r2SCAN meta-GGA predicts that VMoSeTe3 [P3m1] (on the lattice of WMoSeTe3) has a largest local magnetic moment (spin contribution) of 1.107 μB.